Compound  Space group  Case  Theory  Remark  Density of states within about 0.2 eV of the Fermi level [states/eV per atom]
Mg4Sn3  Immm  (110) surface, 7.9 Å film  LDA  doubtful  0.533
Hf5CN4 (100) surface  C2/m  18.5 Å slab  HSEsol  -  0.219
Ti3Mo3Ge2Si (10-10) surface  P-62m  18.1 Å slab  PBEsol  -  0.803
RuPtO4 (010) surface  P2_1/c  6.7 Å slab  PBEsol  -  0.825